DFT results

optB88-vdW gives rock-salt HfN [Fm-3m] (+1.6% uniaxial strain along [111]) a theoretical band gap of 0.00 eV. Measurements on unstrained HfN (Fm-3m) find a band gap of 0 eV (a metal, no gap).
PET-OMAD-S (machine-learned potential) predicts that YIn2AlN4 [No. 82] has a volume of 14.6 Å³ per atom.
r²SCAN gives CaPdPtGa2 [No. 119] a resistivity times mean free path, ρλ (along c) of 15.86 10⁻¹⁶ Ω m².
HSE06 predicts that CdHg2ZnTe2S2 [No. 38] has a volume of 28.8 Å³ per atom.
r²SCAN predicts that YSc2GaN4 [No. 65] (ε_biax = -2.4% in the (001) plane) has a lowest optical phonon at the zone centre (negative if imaginary) of 121.9 cm⁻¹.
PET-OMAD-S (machine-learned potential) predicts that Cs3Rb2CuSb2 [R-3m] (+3% shear strain between [0001] and [11-20]) has an energy relative to the unstrained cell of 0.790 meV/atom and a shear stress of 0.216 GPa.
PBEsol gives SrCa4CdSe6 [C2/m] (-1.2% biaxial strain in the (010) plane) (remark: without LO-TO splitting) a top optical phonon of 236 cm⁻¹.
r²SCAN predicts that Be2Ge2P3Sb [C2] has a mean distance from the Ge site to its 4 nearest neighbours of 2.409 Å.
r2SCAN+rVV10 predicts that ScCu3 [P63/mmc] (on the lattice of ScRh3) has a density of states within about 0.2 eV of the Fermi level of 0.547 states/eV per atom.
r²SCAN predicts that Zr4WCr [No. 123] (same cell size and shape as Ta4WCr) has a lowest optical phonon at the zone centre (negative if imaginary) of 66.65 cm⁻¹.
BEEF-vdW predicts that Ag2SbAlS4 [No. 82] has an energy of formation of -0.46 eV per atom.
PBEsol gives Ca2AlC4 [No. 139] an energy of formation of 1.34 eV per atom.
MACE-MPA-0 (machine-learned potential) gives Ba2Ca2SiGeTe8 [No. 6] (remark: without LO-TO splitting) a top optical phonon of 350 cm⁻¹.
SevenNet-0+D3(BJ) (machine-learned potential) predicts that Hf2N2O [No. 139] has a volume of 17.2 Å³ per atom.
WC gives Rb2KTeH [No. 123] (remark: without LO-TO splitting) a top optical phonon of 685 cm⁻¹.
PBEsol gives Zr2Ti2PbGa [No. 107] a volume of 19.6 Å³ per atom.
MACE-MPA-0 (machine-learned potential) predicts that Ti2WNi [No. 225] (+0.5% uniaxial strain parallel to [001]) has a lowest optical phonon at the zone centre (negative if imaginary) of 174.7 cm⁻¹.
HSE06 gives Sc2SbTe [No. 187] a density of states within about 0.2 eV of the Fermi level of 0.377 states/eV per atom and a mean Fermi velocity of 5.296 10⁵ m/s.
HSE03 gives LiTl2AlCl6 [No. 225] a theoretical smallest direct gap of 5.073 eV.
PBEsol gives barium metatantalate (BaTa2O6) [No. 55] an energy of formation of -3.08 eV per atom.
AM05 predicts that TiNi3 [No. 69] has a density of states within about 0.4 eV of the Fermi level of 0.990 states/eV per atom.
r2SCAN+D3(BJ) gives SnTi2Se6 [R-3] a lattice constant a of 6.346 Å, a lattice constant c of 18.25 Å, a density of 5.388 g/cm³ and a mean distance to the nearest neighbour of 2.576 Å.
r²SCAN predicts that TaRhCu2 [No. 139] has a resistivity at 300 K of 41.7 μΩ cm.
mBEEF predicts that VCrIr3Ni3 [No. 187] has a volume of 12.3 Å³ per atom.